With HSE06, we obtain for H substituting for O (4-fold site) in HfO2 (Pca21) (6.25% H) a lattice parameter a of 5.244 Å, a length of lattice vector b of 5.047 Å, a unit cell dimension c of 5.030 Å and a change in cell volume per atom of -0.411 %.

With r²SCAN, we obtain for phosphorus substituting for nitrogen in Zr$_4$AlN$_2$ (#63) (12.5% P) a lattice parameter a of 3.417 Å, a length of lattice vector b of 11.33 Å, a unit cell dimension c of 11.86 Å, a ⟨d$_{NN}$⟩ (dopant site, 6-fold coordination) of 2.498 Å and a change in cell volume per atom of 3.457 %.

Calculations on silicon substituting for arsenic in InAl$_3$As$_2$Sb$_2$ (#35) (12.5% Si) with r²SCAN yield a lattice parameter a of 8.477 Å, a length of lattice vector b of 8.546 Å, a unit cell dimension c of 6.036 Å, a ⟨d$_{NN}$⟩ (dopant site, 4-fold coordination) of 2.495 Å and a change in cell volume per atom of -0.025 %.

Calculations on Nb$_6$WC$_2$N$_5$ (#1) with r²SCAN yield a lattice parameter a of 2.961 Å, a length of lattice vector b of 6.456 Å and a unit cell dimension c of 8.344 Å.

Calculations on cobalt substituting for rhodium in Sr$_2$Rh$_2$Ga$_3$ (#12) (1 in 8) with r²SCAN (remark: doubtful: the cells may differ in a second way, such as a distortion that only some of them made, so their differences needn't come from the stated change) yield a lattice parameter a of 11.12 Å, a length of lattice vector b of 3.958 Å and a unit cell dimension c of 7.659 Å.

Calculations on aluminum substituting for cadmium in Ca$_2$CdAsSb (#36) (1 in 6) with r²SCAN yield a lattice parameter a of 4.476 Å, a length of lattice vector b of 16.40 Å, a unit cell dimension c of 7.568 Å, a ⟨d$_{NN}$⟩ (dopant site, 4-fold coordination) of 2.649 Å and a change in cell volume per atom of -0.717 %.

Calculations on zinc substituting for gallium (5-fold site) in LaIrPtGa$_2$ (#67) (1 in 12) with GGA-PBEsol yield a lattice parameter a of 6.097 Å, a length of lattice vector b of 6.116 Å, a unit cell dimension c of 10.08 Å, a ⟨d$_{NN}$⟩ (dopant site, 5-fold coordination) of 2.512 Å and a change in cell volume per atom of 0.040 %.

Calculations on Ga substituting for In (11-fold site) in Ni4Ag3In3 (P-3m1) (1 in 9) with r²SCAN yield a lattice parameter a of 4.285 Å, a unit cell dimension c of 10.33 Å, a ⟨d$_{NN}$⟩ (dopant site, 11-fold coordination) of 2.779 Å and a change in cell volume per atom of -1.109 %.

With r2SCAN+D3(BJ), we obtain for Po$_2$Bi$_2$Se (#166) a lattice parameter a of 4.370 Å and a unit cell dimension c of 31.09 Å.

With GGA-PBEsol, we obtain for copper substituting for cobalt in CoNi$_2$ (#139) (1 in 9) a lattice parameter a of 2.443 Å, a unit cell dimension c of 10.45 Å, a ⟨d$_{NN}$⟩ (dopant site, 12-fold coordination) of 2.463 Å and a change in cell volume per atom of 0.343 %.

Calculations on a (100) film of NbPd8 (about 8 Å thick ({110} on the underlying cubic axes)) with GGA-PBEsol yield a lattice parameter a of 3.901 Å, a length of lattice vector b of 8.239 Å, a mean nearest-neighbour (NN) spacing of 2.678 Å and a geometric thickness (center to center of the outermost atoms) of 6.785 Å.

With r²SCAN, we obtain for Hg substituting for Ga in D03 Fe3Ga (Fm-3m) (1 in 8) a lattice parameter a of 5.834 Å, a ⟨d$_{NN}$⟩ (dopant site, 8-fold coordination) of 2.596 Å and a change in cell volume per atom of 2.054 %.